Calculated properties

LuRh2 Laves phase was studied in DFT-PBEsol (remark: without LO-TO splitting), where its highest zone-center phonon frequency equals 293 cm⁻¹.